Simulation summary

| crystal | symmetry | method | mean electron effective mass [electron masses] |
|---|---|---|---|
| HfGe2SiO8 | Pmmm | DFT-LDA | 0.34 |
| Ge2SiN4 | Pm | GGA-PBE | 0.33 |